Computed values

Crystal; Symmetry; Case; Method; Remark; Result
hafnon (HfSiO4); -; tungsten atom occupying a hafnium lattice site; HSE06 hybrid DFT; "spin-orbit coupling matters here, and is left out; less sure for a partly filled d or f shell; the host's gap may be too narrow"; "transition level above valence band (-1/-4) 6.56 eV; transition level below conduction band (-1/-4) 0.68 eV"
diamond cubic Si; -; defect pair of gold at a substitutional site and antimony at a substitutional site, charge -1, spin 1/2, about Cs symmetry, nucleus: Si with 3 Si at 2.32 to 2.33 Å and 1 Au at 2.35 Å, 2.35 Å from the atom with the most spin; r²SCAN on HSE06 geometries; -; net spin on the atom (in its Voronoi cell) 0.009 electrons
α-quartz SiO2; -; defect pair of a gallium atom occupying a silicon lattice site and a nitrogen atom occupying an oxygen lattice site, lowest-energy configuration for each charge state; DD-r²SCAN; "the supercell may bias an open shell's anisotropy; depends on the cell's size; not checked against measurements"; "slope of the formation energy with tensile biaxial strain in the (001) plane (charge +1, Fermi level at the valence band top) -53 meV/%; slope of the formation energy with tensile strain under uniaxial stress along [100] (charge +1, Fermi level at the valence band top, minimum over orientations) -104 meV/%; slope of the formation energy with tensile strain under uniaxial stress along [100] (charge +1, Fermi level at the valence band top, maximum over orientations) 75 meV/%"
ZrB2/o-Hf0.5Zr0.5O2/ZrB2 stack in short circuit ((001)-oriented Pca2_1 film, B-terminated (0001) electrodes); -; thickness = 8 cation planes, ordered alloy configuration, misfit strain applied to the AlB2-type ZrB2 electrodes, abrupt interfaces and a single domain assumed, polarization w.r.t. nonpolar cubic fluorite; r²SCAN+rVV10; not checked against measurements; out-of-plane electric field in the film (negative if it opposes the polarization) 4.5 MV/cm
monoclinic ZrO2; P21/c; Ga on Zr's site, charge +2, spin 3/2, about C1 symmetry, nucleus: O with 3 Zr at 2.18 to 2.24 Å, 2.62 Å from the atom with the most spin; HSE06 hybrid DFT; a lower, rearranged state exists; "isotropic ¹⁷O hyperfine coupling a -16.0 MHz; axial ¹⁷O hyperfine coupling b (A∥ = a + 2b) -40.6 MHz; quadrupole coupling eQVzz/h of ¹⁷O -13.5 MHz; field-gradient asymmetry η 0.03; net spin on the atom (in its Voronoi cell) 0.800 electrons; net s spin on the atom (in its PAW sphere) 0.012 electrons"
amorphous ternary oxide containing indium and zinc in a mole ratio of 1 to 5; -; "In atom (neighbours O at 2.07, 2.17, 2.23, 2.41 and 2.45 Å; H at 1.78 Å; nearest metal Zn at 2.98 Å; 1.78 Å from the defect) at interstitial H (charge -1; as H on metal; nearest metals In at 1.8 Å, Zn at 2.7 Å, In at 2.8 Å, Zn at 2.9 Å and Zn at 2.9 Å)"; r2SCAN meta-GGA; "not checked against measurements; a learned potential made the glass; usually not the lowest form at this charge; includes a lasting rearrangement of the glass; without the cell's charged background, about 0.2 eV higher per unit of positive charge; with the core hole its sign may differ"; "initial-state In 1s binding-energy shift (relative to its element's mean in the defect-free film) 0.03 eV; initial-state In 1s binding-energy shift (relative to the same atom without the defect) -0.20 eV"
decomposition of Al(Me-amd)I2* to AlI2* + Me-amd* on the Al-terminated (100) face of NiAl; -; Me-amd: N,N'-dimethylacetamidinate; optB88-vdW//rev-vdW-DF2; "the same calculation in rev-vdW-DF2 missed its lab check; a bond is so stretched that an adsorbate may be little more than its pieces; the surface itself rearranges; only an estimate, as no saddle converged; further bonds break past the saddle"; activation barrier from the adsorbed reactant 1.02 eV
elementary step HfF* → Hf* + F* on Hf/N-terminated HfN(100); -; -; harmonic transition-state theory on r²SCAN+rVV10//rev-vdW-DF2; the same calculation in rev-vdW-DF2 missed its lab check on barriers; "log10 of the forward rate constant in s⁻¹ (200 °C) -1.5; log10 of the forward rate constant in s⁻¹ (300 °C) 0.8; log10 of the forward rate constant in s⁻¹ (400 °C) 2.5; log10 of the backward rate constant in s⁻¹ (300 °C, per site at unit coverages) 6.0"
chlorine incorporated in place of oxygen in an amorphous In-Ga-O network (In-to-Ga ratio of 1 to 5); -; -; HSE06 hybrid DFT; "a learned potential made the glass; not checked against measurements; a lower hop is often missed; one hop doesn't show how mobile it is; the sites that gave a value needn't be typical"; standard deviation over sites of the lowest single-hop barrier (charge +1, Cl moves to another place) 0.65 eV
0.25 ML O(fcc)/Ir(111)-(2×2); -; "surface Ir atom (bonded to H and 9 Ir; 1.2 Å below the adsorbate-free surface's top heavy atom) beside reacted SiH3(NEt2) (split into C4H11NSi (on Ir and O), OH (with O from the slab, with no bond to the surface) and H (on Ir)), coverage = 0.98/nm2"; r²SCAN ΔSCF on r²SCAN+rVV10 geometries; "its lab check passed, but had no case like this; other products may be lower"; "core-level Ir 4f7/2 binding energy (from the Fermi level, calibrated to one measured line) 60.45 eV; core-level Ir 4f7/2 binding-energy shift (relative to the substrate's own line) -0.36 eV; initial-state part of the Ir 4f7/2 shift (relative to the substrate's own line) -0.52 eV; final-state (screening) part of the Ir 4f7/2 shift (relative to the substrate's own line) 0.16 eV"
Ga3AlP4; P-43m; Pt on Al's site, an ordered alloy; DD-RSH-CAM; "a lower state may be missing; a charge may not be stable"; emission width at 300 K (electron capture at charge 0) 0.26 eV
Ga2O3 in the amorphous phase; -; "O atom (bonded to 3 Ga; 3.00 Å from the defect) at an O vacancy (charge 0; the missing O was bonded to 3 Ga; nearest metals Ga at 1.6 Å, Ga at 1.7 Å, Ga at 1.8 Å, Ga at 3.2 Å and Ga at 3.4 Å)"; r2SCAN meta-GGA; "such values missed their lab check; a learned potential made the glass"; "quadrupole coupling C_Q of ¹⁷O 6.25 MHz; field-gradient asymmetry η 0.30"
gaseous AlH(NMe2); -; name: (dimethylamido)hydridoaluminium; binary-encounter-Bethe (BEB) theory on G0W0 levels//ωB97X-D3(BJ); this method missed its lab check; peak total electron-impact ionization cross section 12.5 Å²
wurtzite GaN; -; defect pair of an arsenic atom occupying a nitrogen lattice site and a magnesium atom occupying a gallium lattice site, charge 0, spin 1/2, about C3v symmetry, nucleus: Ga with 4 N at 1.94 to 1.95 Å, 4.64 Å from the atom with the most spin, mean of 6 alike; PBEsol on HSE06 geometries; -; "quadrupole coupling eQVzz/h of ⁶⁹Ga 2.45 MHz; net spin on the atom (in its Voronoi cell) 0.002 electrons"
hexagonal Ti2AlC (titanium aluminum carbide); P63/mmc; (11-20) facet, MAX-phase structure, 12.2 Å slab, relaxed in the 1×1 cell, cut between atomic planes 1.53 Å apart, with Ti, Al and C outermost on both sides, for the C atom 0.04 Å below the outermost atom; r2SCAN meta-GGA; "may depend on the slab's thickness; r2SCAN probably overstates the clean faces' magnetism"; "outward displacement from the bulk site -0.07 Å; lateral displacement from the bulk site 0.00 Å; Bader charge -1.75 e; shortest C-Ti distance 2.002 Å; atomic magnetic moment 0.02 μB"
tetragonal InAlP2 (indium aluminum phosphide); P-4m2; silver atom occupying an aluminum lattice site; r²SCAN with HSE06 band edges; -; lowest stable charge -2 e
HfO2; Pca21; Al on Hf's site next to a vacancy of O, charge +2, spin 1/2, on the O site with 4 Hf at a mean 2.18 Å, about C1 symmetry, nucleus: O with 1 Al at 1.96 Å and 2 Hf at 2.05 to 2.17 Å, 2.38 Å from the atom with the most spin; r²SCAN on HSE06 geometries; the electron may be partly the host's own; "quadrupole coupling eQVzz/h of ¹⁷O -2.59 MHz; net spin on the atom (in its Voronoi cell) 0.214 electrons"
*HCOOH → *HCOO + *H on CH2CHCHCH2*-precovered Mo(110), 1.8 CH2CHCHCH2* nm⁻²; -; periodic surface cell of 1.12 square nanometres; rev-vdW-DF2; the layer has a lower arrangement that the search missed; "O-H distance in the transition state (breaking bond) 1.24 Å; magnitude of the transition state's imaginary frequency (rigid slab) 1279 cm-1; net Bader charge on the adsorbate in the transition state -1.19 e; zero-point correction to the forward barrier -0.17 eV"
elementary step SiCl3OCH(CH3)2* → CH3CH(CH3)O* + SiCl3* over Si/Ti-terminated C54-TiSi2(131) with lattice axes ordered a < b < c; -; -; harmonic transition-state theory on RPBE//rev-vdW-DF2; "the path may rise further; a lower path, on which other bonds change too, may exist; only an estimate, as no saddle converged; further bonds break past the saddle"; "log10 of the backward rate constant in s⁻¹ (300 °C, per site at unit coverages) -14.0; log10 of the reaction probability per collision from the gas (300 °C) -17.5"
Sb on Si's site near the interface of SiO2 on Si0.75Ge0.25(001) strained to Si; -; 1.7 Å into the amorphous SiO2 from interface 1, at a site bonded to 4 O; HSE06 hybrid DFT; "one site in one model; includes a wider rearrangement of the stack; this method missed its lab check"; "transition level above valence band of Si0.75Ge0.25 (+1/0) 0.06 eV; transition level below conduction band of Si0.75Ge0.25 (+1/0) 0.86 eV; transition level above valence band of amorphous SiO2 (+1/0) 3.90 eV; transition level below conduction band of amorphous SiO2 (+1/0) 3.57 eV; transition level above valence band of Si0.75Ge0.25 (0/-1) 0.67 eV; transition level below conduction band of Si0.75Ge0.25 (0/-1) 0.24 eV"
bilayer of GaSe-type GaInSe2 (Se-Ga-In-Se from the bottom) on SnSe2 in AbC BaaB stacking; -; sites labeled bottom to top, uppercase for anions and lowercase for cations, strained to the same lattice parameter; rev-vdW-DF2; not checked against measurements; "valence band maximum relative to the vacuum above -6.103 eV; conduction band minimum relative to the vacuum above -5.737 eV"
amorphous In-Ga-Zn-O (In:Ga:Zn = 4:1:1); -; mean spectrum of 56 random O atoms, defect-free, 1 eV broadening, energy axis calibrated against the measured ZnO peak; r²SCAN with a full core hole; "not checked against measurements; a learned potential made the glass"; "peak cross-section of the O K-edge absorption (1st of 2 peaks) 0.93 Mb; peak cross-section of the O K-edge absorption (2nd of 2 peaks) 0.74 Mb"
Y2O3 glass; -; one N2 molecule, energetically preferred site in one glass model, centered 1.04 Å from the nearest atom of the unperturbed network, closest approach N–Y at 2.46 Å; PBE0-D3(BJ) on r²SCAN+rVV10 geometries; "not checked against measurements; a learned potential made the glass; bonds of the glass change"; solution energy (from the free gas, negative if bound) 0.62 eV
hydroxylated anatase TiO2(001) at a terminal OH coverage of 4.7 nm⁻²; -; "surface Ti atom (bonded to 6 O; 1.6 Å below the adsorbate-free surface's top heavy atom) beside intact adsorbed HfCl4, coverage = 0.78/nm2"; r²SCAN ΔSCF on r²SCAN+rVV10 geometries; "its lab check passed, but had no case like this; the real surface's full reconstruction is left out; less sure for a transition metal in a compound"; initial-state part of the Ti 2p3/2 shift (relative to the substrate's own line) 0.21 eV